Computed values

With r2SCAN, we obtain for an O atom (bonded to 1 In and 3 Zn; 3.22 Å from the defect) at interstitial H (charge +1; as a hydroxyl; nearest metals Zn at 2.4 Å, In at 2.6 Å, Zn at 2.6 Å, Zn at 2.8 Å and In at 2.9 Å) in low-density amorphous structure of InGaZnO₄ at 5.24 grams per cubic centimetre (remark: such values missed their lab check; a learned potential made the glass) a ¹⁷O QCC (C_Q) of 1.91 MHz and an asymmetry parameter of the nuclear quadrupole interaction of 0.88.